According to DFT (PBEsol), a (100) film of Mo2RuNi (about 8 Å thick ({110} on the underlying tetragonal axes), with Ag for the outermost Ni) has a WF of 4.6 eV.
At the HSE06 hybrid DFT level, neutral nickel on the iron site (Ni(Fe)) (next to 4 B, 1 Co, 3 Fe and 7 Ni) in Ni₃CoFe₄B₄ (Amm2) (calculated in a cell of 36 atoms) shows an electronic DOS in a window of about ±0.4 eV centered on the Fermi energy of 0.286 states/eV per atom, a spin polarization near the Fermi level of -30.59 %, a cell spin magnetic moment of 35.21 μ_B and a maximum site-projected spin moment of 2.904 μ_B.
At the r2SCAN meta-GGA level, a substitutional tellurium impurity at the sulfur site (Te(S)) (site 4 of 4) in AgS₂ (Cc) (1 out of 24) shows a ΔE_sub of 0.4 eV.
According to PET-OMat-S (machine-learned potential), a neutral Al-on-Ti antisite (site 2 of 2) in Ti4GaAlN2 (P-6m2) (32-atom cell, from the pure elements) has an E_form of 2.0 eV.
According to DFT (PBEsol), a substitutional ruthenium impurity at the nickel site (Ru(Ni)) in NiLaO₃ (R3̄c) (12.5% Ru substitution) (remark: doubtful) has an electronic DOS in a window of about ±0.4 eV centered on the Fermi energy of 0.374 states/eV per atom, a spin polarization near the Fermi level of 4.87 %, a cell spin magnetic moment of 0.796 μ_B and a maximum site-projected spin moment of 1.142 μ_B.
At the SOGGA11 level, a substitutional copper impurity at the molybdenum site (Cu(Mo)) in rocksaline MoMgN₂ (1 out of 8) (remark: doubtful: the moment doesn't fit the electron count, so bands are partly filled on this k-mesh) shows a cell spin magnetic moment of 1.374 μ_B and a maximum site-projected spin moment of 0.300 μ_B.
According to r2SCAN meta-GGA, Al₂La₂Ge (Cmcm) has a cell parameter a of 4.164 Å, a b-axis lattice constant of 27.00 Å and a cell length c of 4.608 Å.
At the PBEsol+DMFT level, RuBaP (P4/nmm) shows a long-time d-shell moment in the paramagnet (maximum over sites) of 0.065 μ_B, a largest instantaneous d-shell magnetic moment of 1.424 μ_B and a QP mass enhancement of 1.043.